DFT results

At the r2SCAN+rVV10 level, the reaction C5H13O2Si* + H2O → C5H14O2Si + OH* at a full inhibitor layer of trimethoxy(propyl)silane (bound by Si(nPr)(OMe)3 → SiC5H13O2* + CH2O* + ½ H2; 2.0 per nm²) on pristine W(110) (1.48 nm² cell) (remark: the reference surface relaxed to a lower form) shows a lower bound on the transition state's imaginary frequency of 1188 cm-1 and a zero-point correction to the transition-state energy (relative to the separated reactants) of -0.07 eV.
According to rev-vdW-DF2, adsorbed TMA on the clean TiN (100) facet (coverage 0.86 per nm², intact) (remark: the same calculation in r2SCAN+rVV10 missed its lab check; counts from the monomer, though the vapour can be largely dimers) has an adsorption energy (negative if bound) of -1.80 eV.
At the r2SCAN level, an O atom (bonded to 4 Zn; 2.90 Å from the defect) at an O vacancy holding two H (charge 0; as two H on metals; the missing O was bonded to 3 In and 1 Zn; nearest metals In at 2.1 Å, In at 2.3 Å, Zn at 2.3 Å, In at 2.4 Å and Zn at 2.9 Å) in InGaZnO4 in the amorphous phase (remark: not checked against measurements; a learned potential made the glass; includes a lasting rearrangement of the glass; with the core hole its sign may differ) shows an initial-state O 1s binding-energy shift (relative to its element's mean in the defect-free film) of 0.12 eV and an initial-state O 1s binding-energy shift (relative to the same atom without the defect) of 0.12 eV.
At the r2SCAN-D4//ωB97X-D3(BJ) level, the gas-phase dissociative ionization e⁻ + TaCl4(NHtBu) → TaCl4⁺ + NHtBu + 2 e⁻ (remark: not checked against measurements) shows a thermochemical threshold energy at 0 K of 10.39 eV.